Q: What does PBEsol give for BaSrTiSnO<sub>6</sub> [#47]?
A: The density is 6.249 g/cm³, the mean distance to the nearest neighbour is 2.145 Å, the lattice constant a is 4.026 Å, the lattice constant b is 5.661 Å, the lattice constant c is 5.684 Å and the mean distance from Ba to its 12 nearest neighbours is 2.856 Å.

Q: What does PBE give for Ta<sub>3</sub>SiC<sub>4</sub> [#215]?
A: The density is 9.644 g/cm³, the mean distance to the nearest neighbour is 1.992 Å, the lattice constant a is 4.741 Å, the mean distance from Si to its 4 nearest neighbours is 1.928 Å and the mean distance from Ta to its 4 nearest neighbours is 2.098 Å.

Task: estimate the PBE result for K<sub>2</sub>AlBZrO<sub>6</sub> [#160].
Answer: density 3.137 g/cm³, mean distance to the nearest neighbour 1.829 Å, lattice constant a 5.628 Å, lattice constant c 17.55 Å, mean distance from B to its 3 nearest neighbours 1.405 Å and mean distance from Al to its 3 nearest neighbours 1.681 Å

Q: What does PBEsol give for Na<sub>2</sub>MgSeS [#24]?
A: The density is 2.312 g/cm³, the mean distance to the nearest neighbour is 2.654 Å, the lattice constant a is 6.315 Å, the lattice constant b is 6.330 Å, the lattice constant c is 13.03 Å and the mean distance from Se to its 6 nearest neighbours is 2.784 Å.

Task: estimate the PBEsol result for Al<sub>3</sub>In<sub>3</sub>Ga<sub>2</sub>P<sub>2</sub>As<sub>6</sub> [#6].
Answer: density 4.649 g/cm³, mean distance to the nearest neighbour 2.450 Å, lattice constant a 5.772 Å, lattice constant b 4.081 Å, lattice constant c 16.32 Å and β of the conventional cell 90.03 °

Task: estimate the PBEsol result for Li2Ga2Se3S [Cm].
Answer: density 3.946 g/cm³, mean distance to the nearest neighbour 2.361 Å, lattice constant a 13.43 Å, lattice constant b 3.939 Å, lattice constant c 6.814 Å and β of the conventional cell 99.77 °

Task: estimate the PBEsol result for CsRb<sub>7</sub>O<sub>4</sub> [#215].
Answer: density 4.286 g/cm³, mean distance to the nearest neighbour 2.914 Å, lattice constant a 6.754 Å, mean distance from Rb to its 4 nearest neighbours 2.920 Å and mean distance from Cs to its 4 nearest neighbours 2.957 Å

Q: What does r2SCAN give for Mg<sub>6</sub>Zn<sub>2</sub>Te<sub>7</sub>Se [#44]?
A: The density is 5.016 g/cm³, the mean distance to the nearest neighbour is 2.681 Å, the lattice constant a is 8.501 Å, the lattice constant b is 11.37 Å, the lattice constant c is 8.555 Å and the mean distance from Te to its 6 nearest neighbours is 2.982 Å.

Q: What does PBEsol give for Hf<sub>4</sub>ZrAl<sub>3</sub> [#187]?
A: The density is 9.447 g/cm³, the mean distance to the nearest neighbour is 2.971 Å, the lattice constant a is 6.064 Å, the lattice constant c is 4.891 Å, the mean distance from Zr to its 12 nearest neighbours is 3.038 Å and the mean distance from Al to its 12 nearest neighbours is 3.014 Å.

Task: estimate the r2SCAN result for Ta<sub>2</sub>NbN<sub>3</sub> [#155].
Answer: density 12.70 g/cm³, mean distance to the nearest neighbour 2.224 Å, lattice constant a 5.100 Å, lattice constant c 8.654 Å, mean distance from Ta to its 6 nearest neighbours 2.227 Å and mean distance from Nb to its 6 nearest neighbours 2.235 Å

Q: What does PBE+D3(BJ) give for SbI<sub>3</sub>Cl<sub>5</sub>F<sub>3</sub> [#1]?
A: The density is 3.404 g/cm³, the mean distance to the nearest neighbour is 2.247 Å, the lattice constant a is 6.926 Å, the lattice constant c is 7.619 Å, the mean distance from Cl to its nearest neighbour is 2.362 Å and the mean distance from F to its nearest neighbour is 1.997 Å.

Task: estimate the PBEsol result for VFeCo<sub>2</sub>N [#47].
Answer: density 7.772 g/cm³, mean distance to the nearest neighbour 1.993 Å, mean distance from Fe to its 2 nearest neighbours 1.844 Å and mean distance from Co to its 2 nearest neighbours 2.200 Å

Q: What does PBE give for TaNb3N4 [C2]?
A: The density is 9.777 g/cm³, the mean distance to the nearest neighbour is 2.223 Å, the lattice constant a is 4.119 Å, the lattice constant b is 10.32 Å, the lattice constant c is 4.119 Å and the β of the conventional cell is 90.03 °.

Task: estimate the PBE result for Al<sub>6</sub>Sb<sub>5</sub>P [#8].
Answer: density 3.901 g/cm³, mean distance to the nearest neighbour 2.567 Å, lattice constant a 7.473 Å, lattice constant b 12.95 Å, lattice constant c 7.473 Å and β of the conventional cell 109.4 °

Q: What does PBEsol give for MgZnSiGeO<sub>6</sub> [#146]?
A: The density is 5.072 g/cm³, the mean distance to the nearest neighbour is 1.849 Å, the lattice constant a is 4.865 Å, the lattice constant c is 13.72 Å, the mean distance from Ge to its 6 nearest neighbours is 1.908 Å and the mean distance from Si to its 6 nearest neighbours is 1.807 Å.

Q: What does PBE give for Ca<sub>2</sub>TiNbO<sub>6</sub> [#123]?
A: The density is 4.240 g/cm³, the mean distance to the nearest neighbour is 2.110 Å, the lattice constant a is 3.958 Å, the lattice constant c is 7.921 Å and the mean distance from Ca to its 12 nearest neighbours is 2.804 Å.